Crystal & Symmetry & Case & Theory & Result \\
\hline
luzonite Ga$_{0.75}$Al$_{0.25}$As & - & Nb$_{Al}$, chemically ordered alloy & r²SCAN & Bader charge of the Nb atom (defect charge +2) 1.48 e; Bader charge of the Nb atom (defect charge +1) 1.38 e; Bader charge of the Nb atom (defect charge 0) 1.23 e \\
ordered Mg$_{0.5}$Zn$_{0.5}$O & Pmc2$_{1}$, No. 26 & Nb$_{Zn}$, chemically ordered alloy & r²SCAN & Bader charge of the Nb atom (defect charge +3) 2.74 e; Bader charge of the Nb atom (defect charge +2) 2.36 e; Bader charge of the Nb atom (defect charge +1) 1.91 e \\